When Ru(cymene)(chd) adsorbed on Ru(10-11) (chd: 1,3-cyclohexadiene, cymene: p-cymene) is calculated with RPBE//rev-vdW-DF2 (remark: the same calculation in rev-vdW-DF2 missed its lab check), the adsorption energy E_ads (negative = bound) is 0.81 eV and the formation energy referenced to solid Ru and gas-phase CH₄ and H₂ is 19.15 eV.

We ran B2GP-PLYP-D3(BJ)//ωB97X-D3(BJ) on gaseous W(NH2) (name: amidotungsten) (remark: not checked against measurements) and found that its VDE (anion) is 0.90 eV.

We ran CCSD(T)//PBE0-D3(BJ) on the gas-phase reaction SnCl3(NHtBu) → SnCl3(NH2) + Me2C=CH2 (remark: not checked against measurements) and found that its ΔH(298 K) of reaction is 73.3 kJ/mol.

When Ca-substituted perovskite SrTiO₃ (5 Ca on Sr sites per 8 formula units) (one stress-free SQS supercell, Pm symmetry, a_pc ≤ b_pc ≤ c_pc) is calculated with PBEsol on r2SCAN+rVV10 geometries (remark: not checked against measurements), the average titanium Born charge along a is 7.00 e, the average Born effective charge of Ti along the b axis is 6.74 e, the mean Z*_cc(Ti) is 6.88 e, the average oxygen Born charge along a is -3.15 e, the average Born effective charge of O along the b axis is -3.08 e and the mean Z*_cc(O) is -3.13 e.

When Hf₀.₅Zr₀.₅O₂:Ce (Pca2₁, Ce on 6.25% of cation sites) (unstressed, disorder represented by a single Hf₁₅Zr₁₅Ce₂O₆₄ quasirandom cell) is calculated with r²SCAN, the mean static k value at fixed strain is 24.9, the ε_a at fixed strain (static, long axis) is 21.5, the clamped static relative permittivity along b is 26.8 and the static dielectric constant parallel to the polarization axis c at constant strain is 26.3.

When a Si dangling bond (backed by two N and one O) with added F near the interface of Si4O5N2 on Si(001) (1.9 Å into the a-Si₄O₅N₂ from interface 1) is calculated with HISS (remark: one site in one model; the site was built around H, so may be tight; a lower structure may be missing; not checked against measurements), the passivation reaction energy referenced to molecular F₂ (E_F at Si mid-gap, negative = exothermic) is -5.61 eV and the ΔE_rxn for passivation (HF in, 1/2 H₂ out, E_F at Si midgap, neg. = exothermic) is -2.57 eV.

When a substitutional nitrogen impurity (N_O) in low-density (5.24 g cm⁻³) amorphous InGaZnO₄ (O site, pre-defect bonds 2.02/2.04 Å to Zn and 2.22/2.23 Å to In, E_F = E_C, vs. ½N₂ and ½O₂) is calculated with HSE (remark: a learned potential made the glass; not checked against measurements, and a related check on crystals missed; a single hole may be bound too weakly; one site in one model), the E^f (q = 0) is 4.84 eV.

When an N atom (bonded to 2 C, and to Zr of the surface) of intact adsorbed pyridine on hydroxylated monoclinic ZrO₂(1̄11) surface (4.5 bridging OH/nm²) (surface concentration Γ = 0.75 nm⁻²) is calculated with r2SCAN on r2SCAN+rVV10 geometries, the Q_Bader of N (ground state) is -1.35 e, the Bader charge on core-ionised N, counting the hole's positive charge is -1.20 e and the gain in QTAIM electron population of the adsorbate due to the core hole (exaggerates the charge transfer) is 0.13.